SiBr₂N(CH₃)₂* dissociating to N(CH₃)₂* + SiBr₂* on Mo/Si-terminated tetragonal MoSi₂ (110) | rev-vdW-DF2 | d_TS(N-Si), breaking bond 2.43 Å | magnitude of the TS imaginary frequency with the slab atoms held fixed 203 cm-1 | q_Bader(ads) at the TS -0.83 e | zero-point energy contribution to the forward activation barrier -0.01 eV
reaction SiH3N(CH3)2* → N(CH3)2* + SiH3* on Co/Si-terminated CoSi(100) precovered with 3.4 N(CH3)2 per nm², 1.17 nm² cell | rev-vdW-DF2 (remark: the barrier may be too high, as the path starts above the reactants' lowest state) | d_TS(N-Si), breaking bond 2.58 Å | magnitude of the TS imaginary frequency with the slab atoms held fixed 94 cm-1 | q_Bader(ads) at the TS -0.39 e | zero-point energy contribution to the forward activation barrier -0.02 eV